DFT results

orthorhombic HfCoZn (Cmcm), +0.75% [100] uniaxial strain by HSE06 hybrid DFT -> lowest zone-center optical phonon frequency (negative if imaginary) 116.0 1/cm